Calculated properties

| formula | system | theory | remark | result |
|---|---|---|---|---|
| Ni2Al3 by thermal atomic layer deposition, Ni(EtCp)2, AlH(CH3)2 (AB sequence), on Al-terminated Ni2Al3(10-11) | doses: 10 Pa for 2 s then 100 Pa for 10 s, with 5 s purges | a mean-field microkinetic model on RPBE//rev-vdW-DF2 (worse than guessing on published processes) | this model missed its lab check; the model has no sink for the precursor's carbon, so any that stays limits growth; the cycles deposit an excess of the co-reactant's metal, with solid C favoured; the co-reactant alone keeps depositing its own metal; not yet steady | net growth per cycle (GPC) of Al at 300 °C 5600 atoms/nm²; net growth per cycle (GPC) of Ni at 300 °C 0.00 atoms/nm²; net growth per cycle (GPC) of Al at 400 °C 8200 atoms/nm²; net growth per cycle (GPC) of Ni at 400 °C 0.00 atoms/nm² |
| thermal ALD of RuAl on Al-terminated RuAl(100) from Ru(chd)(CO)3, then Al(CH3)2Cl, then H2 | doses: 10 Pa for 2 s then 100 Pa for 10 s then 100 Pa for 10 s, with 5 s purges, chd: 1,3-cyclohexadiene | a mean-field microkinetic model on rev-vdW-DF2 (worse than guessing on published processes) | this model missed its lab check; growth from the precursor alone may be false; the model has no sink for the precursor's carbon, so any that stays limits growth; no growth of RuAl, with solid Al2O3 favoured; that may be false, as this functional puts deposition too far uphill; not yet steady | net growth per cycle (GPC) of Al at 200 °C 0.020 atoms/nm² |
| thermal ALD of CuAl on Al/Cu-terminated η2-CuAl(001) (axes b < c < a) from Cu(P(CH3)3)(acac), then AlH(CH3)2 | doses: 10 Pa for 2 s then 100 Pa for 10 s, with 5 s purges, acac: acetylacetonate | a mean-field microkinetic model on optB88-vdW//rev-vdW-DF2 (worse than guessing on published processes) | this model missed its lab check; growth from the precursor alone may be false; the model has no sink for the precursor's carbon, so any that stays limits growth; saturation is unsure, as dense layers rebuild the surface; the cycles deposit an excess of the co-reactant's metal, off the film's composition, with solid Al2O3 favoured; the co-reactant alone keeps depositing its own metal; not yet steady | net growth per cycle (GPC) of Al at 400 °C 190000 atoms/nm²; net growth per cycle (GPC) of Cu at 400 °C 1.4 atoms/nm² |
| thermal ALD of CuAl2 on Al/Cu-terminated θ-CuAl2(101) from [Cu(iPr-amd)]2, then Al(CH3)2Cl, then H2 | doses: 10 Pa for 2 s then 100 Pa for 10 s then 100 Pa for 10 s, with 5 s purges, iPr-amd: N,N'-diisopropylacetamidinate | a mean-field microkinetic model on RPBE//rev-vdW-DF2 (worse than guessing on published processes) | this model missed its lab check; growth from the precursor alone may be false; the precursor already loosens a ligand as it lands; the model has no sink for the precursor's carbon, so any that stays limits growth; saturation is unsure, as dense layers rebuild the surface; self-limited growth, off the film's composition, with solid AlN favoured; growth that counts as self-limited may still rise with the dose | net growth per cycle (GPC) of Al at 300 °C 1.1 atoms/nm²; net growth per cycle (GPC) of Cu at 300 °C 1.5 atoms/nm² |
| thermal ALD of ZrAl3 on Al-terminated D023-ZrAl3(110) from ZrI4, then Al(N(CH3)2)3, then H2 | doses: 10 Pa for 2 s then 100 Pa for 10 s then 100 Pa for 10 s, with 5 s purges | a mean-field microkinetic model on RPBE//rev-vdW-DF2 (worse than guessing on published processes) | this model missed its lab check; saturation is unsure, as dense layers rebuild the surface; the cycles deposit an excess of the co-reactant's metal, off the film's composition; the amount may depend on the film's assumed reach; the co-reactant alone keeps depositing its own metal | net growth per cycle (GPC) of Al at 400 °C 1300 atoms/nm²; net growth per cycle (GPC) of Zr at 400 °C 6.9 atoms/nm² |